Formula  Case  Theory  Remark  ⁶⁷Zn NQCC (C_Q) [MHz]
amorphous InGaZnO<sub>4</sub> (a-InGaZnO<sub>4</sub>)  Zn atom (bonded to 5 O; 2.81 Å from the defect) at an O vacancy holding one H (charge -1; as H on metal; the missing O was bonded to 3 In and 1 Zn; nearest metals Zn at 1.7 Å, In at 2.0 Å, In at 2.3 Å, In at 2.3 Å and Zn at 3.0 Å)  HSE06 on r2SCAN geometries  such values missed their lab check; a learned potential made the glass; it may ionize in a larger cell; metals trap two of the electrons, and in HSE06 such forms are almost never as stable as charge +1  25.1